Compound, Symmetry, Method, Formation energy [eV per atom]
Ge6SSe4Te, No. 156, DFT (r2SCAN), -0.14